Task: estimate the HSE result for the cross-layer V_Se–S_Se complex in freestanding single-layer 2H-WSe2 (remark: not checked against measurements).
Answer: pair binding energy (energy cost of separating the pair) for neutral defects 0.08 eV

Q: What does r2SCAN ΔSCF on r2SCAN+rVV10 geometries give for an S atom (in FS; bonded to F, and to 2 Ti of the surface) of reacted SF4 (split into FS (on Ti) and 3 × F (on Ti)) on bare, unpassivated (100) TiN (adsorbate coverage of 0.86 per nm²) (remark: its lab check passed, but had no case like this; other products may be lower)?
A: The S 2p3/2 BE (vs. EF, one-point calibration to experiment) is 162.71 eV.

Task: estimate the ωB97X-D3(BJ) result for the gas-phase insertion MoCp2Cl2 + SiCl2 → Mo(SiCl3)Cp2Cl.
Answer: ΔS of reaction at 1 bar and 298 K -198.4 J/(mol K) and ΔZPVE from reactants to products 7.6 kJ/mol

Task: estimate the DD-RSH-CAM result for the point defect Cd_Y in YAG (yttrium aluminum garnet) in Ia-3d (remark: this method missed its lab check on levels).
Answer: luminescence band width at 300 K for capture of an electron by the defect with charge 0 0.80 eV

Task: estimate the HSE result for a N_O-F_i pair in monoclinic zirconium dioxide (charge -1, spin 1/2, on the O site with 3 Zr at a mean 2.09 Å, about C1 symmetry, nucleus: Zr with 6 O at 2.08 to 2.32 Å, 1 N at 2.12 Å and 1 F at 2.28 Å, 2.12 Å from the atom with the most spin) (remark: this charge is never the stable one).
Answer: Voronoi spin population of the atom 0.006 electrons, net s-electron spin within the atom's projector augmented-wave sphere 0.001 electrons, site-projected net spin of p character (PAW sphere) 0.001 electrons, d-projected spin magnetization within the atom's PAW sphere 0.003 electrons and Nf↑ − Nf↓ in the atom's PAW sphere 0.001 electrons

Q: What does LAK on r2SCAN geometries give for a Zn atom (bonded to 4 O; to 5 O without the defect; 2.36 Å from the defect) at an O vacancy holding one H (charge -1; as H on metal; the missing O was bonded to 3 In and 1 Zn; nearest metals In at 2.0 Å, Zn at 2.4 Å, In at 2.4 Å, In at 2.5 Å and Zn at 2.9 Å) in amorphous In-Ga-Zn oxide (In:Ga:Zn = 2:1:3) (remark: such values missed their lab check; a learned potential made the glass; metals trap two of the electrons, and in HSE06 such forms are almost never as stable as charge +1; includes a lasting rearrangement of the glass)?
A: The ⁶⁷Zn NMR quadrupolar coupling parameter C_Q is -28.1 MHz.

Task: estimate the HSE result for V_O with added N near the a-ZrO2/a-Al2O3 interface (0.1 Å into the a-Al2O3 from interface 1) (remark: one site in one model; the defect moves or rebonds away from this site; its depth differs with its charge).
Answer: total spin moment in charge state +4 1 μ_B, nearest-neighbour distance of the N atom (N–O), q = +4 1.273 angstrom, IAO-based partial atomic charge on N at total charge +4 0.13 e and maximum Hirshfeld spin moment on a single atom (N), charge state +4 0.53 μ_B

Q: What does PBE0-D3(BJ)//ωB97X-D3(BJ) give for the gas-phase protolysis Pt(MeCp)(CH3)(OH)2 + H2O → Pt(MeCp)(OH)3 + CH4 (remark: the same calculation in ωB97M-V missed its lab check on activation energies)?
A: The ΔH‡ (298 K, singlet path, vs. separated reactants) is 188.4 kJ/mol.

Q: What does ωB97M-V/SMD//B3LYP-D4 give for the aqueous oxidation of the Si-Sb bond of SiH2(OH)-SbH2 (a cluster model of antimony-doped silicon) by H2O2 with NH3 (stepwise oxidation mechanism, with 3 additional explicit waters, etchant as a preformed complex at 1 M) (remark: this method missed its lab check; the change with temperature is unreliable)?
A: The largest free energy barrier at 80 °C measured from the reactants or any preceding minimum is 58.2 kJ/mol and the log10 of the reaction rate per bond in 1/s from the Eyring equation at 80 °C with the preassociated etchant complex at 1 M is 4.3.

Q: What does DD-PBE0 on HSE06 geometries give for a C_B-C_N pair in c-boron nitride (charge +1, spin 1/2, about Cs symmetry, nucleus: C with 1 C at 1.50 Å and 3 B at 1.59 to 1.72 Å, part of the defect and with the most spin)?
A: The carbon-13 contact hyperfine coupling is 14.8 MHz, the anisotropic ¹³C HFC A_aniso (A∥ = A_iso + 2A_aniso) is 36.9 MHz and the Voronoi spin population of the atom is 0.307 electrons.

Task: estimate the r²SCAN result for an In_Cd-H_i pair in zinc-blende cadmium telluride (q = 0) (remark: such values missed their lab check, which had only other elements).
Answer: initial-state Te 3d BE shift vs. the perfect crystal (avg. of 3 atoms, 2.9 Å from defect center) 0.13 eV, initial-state Cd 3d BE shift vs. the perfect crystal (avg. of 3 atoms, 3.7 Å from defect center) -0.03 eV, initial-state chemical shift of the tellurium 3d binding energy for one atom 3.8 Å from the centre of the defect, referenced to the perfect lattice -0.25 eV, initial-state Te 3d BE shift vs. the perfect crystal (avg. of 3 atoms, 4.4 Å from defect center) -0.01 eV, initial-state Cd 3d BE shift vs. the perfect crystal (avg. of 2 atoms, 4.9 Å from defect center) 0.05 eV and initial-state Cd 3d BE shift vs. the perfect crystal (avg. of 3 atoms, 5.6 Å from defect center) -0.08 eV

Q: What does r2SCAN+rVV10 give for the etch step CH2F2(g) → CH2F (on 1 O and 1 Sn) + F (on 1 Sn) (CH2F2 breaking its C-F bond) on bare rutile SnO2(110) (1.29 nm² cell) (remark: not checked against measurements; sensitive to the slab's thickness)?
A: The E_ads = E(surface + reactant) − E(surface) − E(reactant) is -0.98 eV and the reaction energy from separated reactants to product is -2.46 eV.

Task: estimate the HSE06-D3(BJ) result for the band of the bend of NH bonded to two Si (the higher in wavenumber of 2 such; 2 modes per cell) at the reacting site before the step O-H* + HfCl4 → O-HfCl3* + HCl on (0001)-oriented β-Si3N4 with 6.0 OH and 6.0 NH surface species per nm² (in-plane cell area of 1.5 nm²) (remark: such values missed their lab check in r2SCAN+rVV10).
Answer: mean harmonic wavenumber weighted by IR intensity 1205 cm^-1

Q: What does r²SCAN give for vanadium substituting for Si in sinoite (disilicon dinitride oxide) (net spin moment: 0 μB for charge +1, 1 μB for charge 0) (remark: such values missed their lab check)?
A: The structural relaxation energy of the q = +1 state from the atomic positions of the q = 0 state is 0.81 eV, the Huang–Rhys S of the final charge state +1 after a vertical transition at the geometry of charge state 0 is 13, the effective mode energy in charge state +1, one-dimensional +1/0 configuration coordinate is 52 meV, the structural relaxation energy of the q = 0 state from the atomic positions of the q = +1 state is 0.84 eV, the Huang–Rhys S of the final charge state 0 after a vertical transition at the geometry of charge state +1 is 13 and the effective mode energy in charge state 0, one-dimensional +1/0 configuration coordinate is 52 meV.

Task: estimate the rev-vdW-DF2 result for cyclo[C(CHO)CHCHCHCH](ads) + O(ads) → cyclo[C(CO)CHCHCHCH](ads) + OH(ads) on Pt(111) (remark: not checked against measurements).
Answer: reaction energy relative to isolated adsorbed species, without coadsorbate interactions -0.43 eV

Task: estimate the HSE06 on r2SCAN+rVV10 geometries result for Ti-doped antipolar orthorhombic Pbca ZrO2 with 12.5% of the cation sites occupied by Ti (in-plane cell vectors of the polar phase's (111) plane scaled by +2% biaxial strain, own orientation of lowest energy, one special quasi-random Zr28Ti4O64 cell) (remark: not checked against measurements).
Answer: calculated energy gap (counting any defect levels) 4.45 eV

Q: What does r2SCAN+rVV10//rev-vdW-DF2 give for the step Si3H8* → SiH3SiHSiH3* + H* on EtCp-precovered CoSi(100) (Co/Si termination, 1.9 EtCp nm⁻²) (in-plane cell area 1.56 nm²) (remark: the same calculation in rev-vdW-DF2 missed its lab check on clean surfaces' barriers; the barrier may be too high, as the path starts above the reactants' lowest state; the slab's lower magnetic state isn't used)?
A: The reverse activation barrier from the separately adsorbed products is 1.00 eV and the energy of the activated complex relative to the reactant in the gas phase is -2.83 eV.

Q: What does RPBE on rescaled rev-vdW-DF2 geometries give for Co/Si-terminated CoSi2(110) with one Si atom 1.9 Å below the surface replaced by Mg (remark: the same calculation in rev-vdW-DF2 missed its lab check on pure metals)?
A: The reaction energy ΔE for host + Mg(s) → Mg-substituted host + Si(s) is 1.31 eV and the seg. energy (ref. like site at depth 3.8 Å, negative favors this site) is 0.14 eV.

Q: What does r2SCAN-D4/SMD//B3LYP-D4 give for H3PO4-aided hydrolysis (aq) of Si-O in SiF2-O, ring SiF2O(SiH2O), strained SiO2 cluster model (3 extra explicit H2O, [etchant] = 1 M, associative pathway) (remark: this method missed its lab check; the change with temperature is unreliable; rough, as its top isn't a saddle)?
A: The log₁₀(k_TST/s⁻¹) per bond (80 °C, [etchant] = 1 M) is 7.7 and the log₁₀(k_TST/s⁻¹) per bond (160 °C, [etchant] = 1 M) is 7.1.

Task: estimate the harmonic transition-state theory on RPBE//rev-vdW-DF2 result for the reaction Al(EtCp)I* → Al(EtCp)* + I* on Al/Ir-terminated IrAl(110) (remark: an adsorbate's ring lies on the surface, and has nearly left its metal; the barrier may be far too high, as the path may not begin at the reactant's lowest pose; no saddle, as the path falls straight to the products).
Answer: log10 of the forward rate coefficient in s⁻¹ at 200 °C 13.0, log10 of the forward rate coefficient in s⁻¹ at 300 °C 13.1 and log10 of the forward rate coefficient in s⁻¹ at 400 °C 13.1

Task: estimate the binary-encounter-Bethe (BEB) theory on G0W0 levels//ωB97X-D3(BJ) result for gaseous HfF4(NHMe2) (name: (dimethylamine)tetrafluorohafnium) (remark: not checked against measurements).
Answer: electron collisional ionisation rate coefficient in a Maxwellian plasma with kT_e = 2 eV 8.7e-17 m³/s, electron collisional ionisation rate coefficient in a Maxwellian plasma with kT_e = 3 eV 1.2e-15 m³/s, electron collisional ionisation rate coefficient in a Maxwellian plasma with kT_e = 5 eV 1.2e-14 m³/s and electron collisional ionisation rate coefficient in a Maxwellian plasma with kT_e = 10 eV 8.1e-14 m³/s

Task: estimate the r2SCAN+rVV10 with HSE06 band edges result for interstitial Ag in rhombohedral Bi2Te3 in R-3m (remark: a lower state may be missing; this method missed its lab check).
Answer: highest stable charge q 1 e and q_min (lowest stable charge state) 0.00 e

Task: estimate the optB86b-vdW on r2SCAN geometries result for the point defect Sc_Zr in orthorhombic zirconium disilicide in Cmcm (remark: not checked against measurements).
Answer: solution energy of Sc relative to bulk Sc and bulk Zr 0.09 eV

Task: estimate the r²SCAN result for an In atom (bonded to 6 O at 2.10 to 2.46 Å) in amorphous In-Zn oxide (In:Zn = 1:2) (defect-free, quenched sample 5) (remark: such values missed their lab check, which had only other elements; a learned potential made the glass).
Answer: nuclear quadrupole interaction constant C_Q(¹¹⁵In) 141 MHz and asymmetry parameter η of the electric field gradient tensor 0.70